Computed values

With DFT-r2SCAN, we obtain for La3MnFeS7 in P6_3 a bulk modulus B_0 of 60 GPa.
Calculations on TiW in Cmmm with DFT-r2SCAN yield a bulk modulus B_0 of 199 GPa.
With DFT-r2SCAN, we obtain for C-type AlP3O9 in Cc a bulk modulus B_0 of 70 GPa.
With DFT-r2SCAN, we obtain for ordered TiSn0.5Si1.5 in C222_1 a bulk modulus B_0 of 126 GPa.